Computed values

GGA-PBEsol predicts that the gadolinium nickel aluminum germanide Gd2Ni8AlGe (#71) has a density of states within about 0.4 eV of the Fermi level of 0.652 states/eV per atom, a spin polarisation near the Fermi level of 1.69 % and a largest spin moment on one atom of 6.957 μB.
HSE12s predicts that intermetallic Y5ScNi2Zn4 (#12) ((001) in-plane biaxial strain of +2%) has a density of states within about 0.4 eV of the Fermi level of 0.555 states/eV per atom, an energy relative to the unstrained cell of 6.371 meV/atom and a mean in-plane stress, positive in tension of 2.416 GPa.
GGA-PBEsol predicts that the scandium bismuth nitride Sc3BiN2 (#194) has a density of states within about 0.4 eV of the Fermi level of 0.365 states/eV per atom.
LDA predicts that intermetallic La3Cu (#62) has a density of states within about 0.4 eV of the Fermi level of 1.384 states/eV per atom.
r²SCAN predicts that the platinum nickel germanide PtNi7Ge4 (#164) has a density of states within about 0.4 eV of the Fermi level of 0.516 states/eV per atom.
PBEsol+SOC predicts that the uranium oxide U3O8 (#65) (starting from the C222 structure) (remark: doubtful) has a density of states within about 0.4 eV of the Fermi level of 0.945 states/eV per atom, a largest spin moment on one atom of 0.404 μB and a largest orbital moment on one atom, in size of 0.572 μB.
r²SCAN gives the silver chromium manganese selenide AgCr4MnSe8 (#216) a density of states within about 0.4 eV of the Fermi level of 0.238 states/eV per atom, a spin polarisation near the Fermi level of 75.68 % and a largest spin moment on one atom of 4.114 μB.
r²SCAN+rVV10 predicts that the platinum nickel palladium selenide Pt2NiPdSe8 (#2) has a density of states within about 0.4 eV of the Fermi level of 0.339 states/eV per atom.
LDA predicts that ScIn2S4 (Imma) (+4.5% shear strain between [100] and [001]) has a density of states within about 0.4 eV of the Fermi level of 0.401 states/eV per atom.
GGA-PBEsol gives PbGe11 (C222) a density of states within about 0.4 eV of the Fermi level of 0.066 states/eV per atom.
mBEEF predicts that the chromium mercury oxide CrHgO2 (#166) (up-up-down-down antiferromagnetic order) has a density of states within about 0.4 eV of the Fermi level of 0.625 states/eV per atom, a largest spin moment on one atom of 2.443 μB and an energy relative to the parallel start of 135.1 meV per Cr atom.
GGA-PBEsol gives intermetallic Fe12Co3Ni (#221) a density of states within about 0.4 eV of the Fermi level of 0.829 states/eV per atom, a spin polarisation near the Fermi level of -11.66 % and a largest spin moment on one atom of 2.613 μB.
TM predicts that Y2C3 (I-43d) has a density of states within about 0.4 eV of the Fermi level of 0.346 states/eV per atom.
GGA-PBEsol predicts that the iron nitride Fe4N3 (#139) ((100)-layered antiferromagnetic order) has a density of states within about 0.4 eV of the Fermi level of 1.103 states/eV per atom, a largest spin moment on one atom of 1.826 μB and an energy relative to the ferromagnetic start of 15.38 meV per Fe atom.
LDA gives Mn2CuAl5 (Amm2) a density of states within about 0.4 eV of the Fermi level of 0.505 states/eV per atom, a spin polarisation near the Fermi level of -13.45 % and a largest spin moment on one atom of 2.123 μB.
HSE06 gives Y6AsP4Bi (#12) (uniaxial [001] strain of +1.6%) a density of states within about 0.4 eV of the Fermi level of 0.079 states/eV per atom.
r²SCAN predicts that the manganese gold silicide Mn2Au5Si (#55) has a density of states within about 0.4 eV of the Fermi level of 0.373 states/eV per atom, a spin polarisation near the Fermi level of -27.11 % and a largest spin moment on one atom of 4.397 μB.
HSE06+D3(BJ) gives C8H7Cl4N2O2 (#11) (at p = 4.5 GPa) a density of states within about 0.4 eV of the Fermi level of 0.026 states/eV per atom.
GGA-PBEsol predicts that ordered Ta0.75Nb0.25Co2Ga (#221) ((110)-layered antiferromagnetic order) (remark: doubtful: the cells may differ in a second way, such as a distortion that only some of them made, so their differences needn't come from the stated change) has a density of states within about 0.4 eV of the Fermi level of 0.883 states/eV per atom and an energy relative to the ferromagnetic start of 45.56 meV per Co atom.
LDA gives the zirconium hafnium aluminum nitride Zr4HfAlN6 (#12) a density of states within about 0.4 eV of the Fermi level of 0.278 states/eV per atom.
optB88-vdW predicts that intermetallic La2Ag3Al (#69) (shear strain of +6.75% between the [001] and [010] directions) has a density of states within about 0.4 eV of the Fermi level of 0.822 states/eV per atom.
r²SCAN+rVV10 predicts that intermetallic Hf2FeNi9 (#123) has a density of states within about 0.4 eV of the Fermi level of 0.348 states/eV per atom, a spin polarisation near the Fermi level of -48.77 % and a largest spin moment on one atom of 3.354 μB.
GGA-PBEsol predicts that intermetallic MnNi15 (#221) (in the MnFe15 lattice) has a density of states within about 0.4 eV of the Fermi level of 1.945 states/eV per atom, a spin polarisation near the Fermi level of -40.41 % and a largest spin moment on one atom of 3.131 μB.
SCAN gives Sr4Ir4Ga2PbGe (#107) a density of states within about 0.4 eV of the Fermi level of 0.460 states/eV per atom.